Calculated properties

According to r2SCAN+SOC, a neutral vacancy on the Rh sublattice (V_Rh) (12-fold site) in Rh₆BaGe₄ (space group P6̄m2) (33 atoms per supercell, pure elements as reference) (remark: doubtful: it includes the strain energy of another functional's geometry) has a defect formation energy of 0.91 eV.
At the DFT-HSE06 level, Sb substituting for Te in CuCo2Te4 (space group I41/amd) (1 in 16) shows a density of states within about 0.4 eV of the Fermi level of 0.246 states/eV per atom.